{"compound": "amorphous SiO2 with 4.1 Si-CH3 per nm²", "system": "etch step (*O)3Si(CH3) + HF(g) + HF(g) → (*O)3SiF + CH4(g) + HF(g) (HF replacing CH3, with a second HF as the proton's relay), at the Si that starts bonded to O at 1.61, O at 1.64, O at 1.66 and C at 1.84 Å, whose 1.84 Å bond breaks, 1.45 nm² cell", "method": "HSE06-D3(BJ)//r²SCAN+rVV10", "remark": "not checked against measurements; one patch of a glass that a learned potential made; one site of one small amorphous model", "co-adsorption energy of the two reactant molecules (negative if bound) [eV]": -0.89}